bond-breaking step Mo(CH2CHCHCH2)3* → Mo(CH2CHCHCH2)2(CH2CHCHCH)* + hydrogen adatom on molybdenum (110) with a preadsorbed CH2CHCHCH2 density of 1.7 nm⁻², 1.75 nm² cell by harmonic transition-state theory on RPBE//rev-vdW-DF2 (remark: any barrier to entering the layer is left out; may be too fast, as any rise to the separated fragments isn't counted) → log10 of the reaction probability per collision from the gas (300 °C, if the layer doesn't block it) -4.5
reaction Rh(acac)(cod)* → Rh(CH3C(O)CHC(CH2)O)(cod)* + H* on Rh(211) precovered with 5.6 Al per nm², 1.78 nm² cell, acac: acetylacetonate, cod: 1,5-cyclooctadiene by harmonic transition-state theory on RPBE//rev-vdW-DF2 (remark: may be too fast, as any rise to the separated fragments isn't counted) → log10 of the reaction probability per collision from the gas (300 °C) -6.8
surface reaction O2(a) → 2 O(a) on ruthenium (10-15) precovered with 2.4 Me-amd per square nanometre, 1.69 nm² cell, Me-amd: N,N'-dimethylacetamidinate by harmonic transition-state theory on optB88-vdW//rev-vdW-DF2 (remark: the same calculation in rev-vdW-DF2 missed its lab check on clean surfaces' barriers; any barrier to entering the layer is left out) → log10 of the reaction probability per collision from the gas (300 °C, if the layer doesn't block it) 0.0